When Hf_i in monoclinic hafnium oxide (net magnetization 0 μB (q = +4), 1 μB (q = +3)) is calculated with HISS + one-dimensional multiphonon theory with HSE06 coupling (remark: an unsure charge correction; other routes probably dominate; such values missed their lab check badly, and real capture can be far faster), the direct multiphonon capture cross-section at 300 K (electron capture at charge +4) is 5.3e-22 cm².
We ran r2SCAN + one-dimensional multiphonon theory with HSE06 coupling on Ir_i in 4H-silicon carbide (net magnetization 0 μB (q = +1), 1 μB (q = 0)) (remark: other routes probably dominate; depends on where the coupling is taken; such values missed their lab check badly, and real capture can be far faster) and found that its direct multiphonon capture cross-section at 300 K (electron capture at charge +1) is 5.8e-18 cm².